Task: estimate the r²SCAN result for Ga2AlPN2 (space group Imm2, #44).
Answer: D_calc 4.529 g/cm³, average nearest-neighbour interatomic distance 2.024 Å, length of lattice vector a 3.401 Å, b-axis length 3.420 Å, c-axis lattice parameter 14.21 Å and average N-site bond length (4 nearest neighbors) 1.992 Å

Task: estimate the HSE06 result for Sc2AlN3 (space group I4/mmm) (+1.5% uniaxial strain along [001]).
Answer: calculated direct band gap 1.511 eV, E(ε) − E(0) 2.252 meV/atom and applied uniaxial stress (σ > 0 for tension) 4.603 GPa

Task: estimate the r²SCAN result for Sn3Te2Se (space group P-3m1, #164) (remark: without LO-TO splitting).
Answer: top zone-centre optical mode 141 1/cm

Task: estimate the TM result for MgZnTe2 (space group P-4m2) (-2.4% uniaxial strain along [001]).
Answer: atomic volume 30.2 Å³/atom